crystal & symmetry & system & theory & d$_{NN}$(C–Hf) [angstrom] & bond-stretching force constant k between C and its nearest Hf neighbor [eV/Å²] & 2nd shortest C-Hf interatomic distance around C [angstrom] & bond-stretching force constant between carbon and its 2nd closest hafnium atom [eV/Å²] & 3rd shortest C–Hf interatomic distance [angstrom] & C–Hf bond-stretching force constant k (3rd closest Hf atom) [eV/Å²] \\
\hline
monoclinic hafnia & No. 14 & C atom occupying an O lattice site (C$_\text{O}$), O site with CN = 3, net defect charge -2 e & r2SCAN meta-GGA & 2.01 & 16.2 & 2.02 & 14.2 & 2.07 & 10.1 \\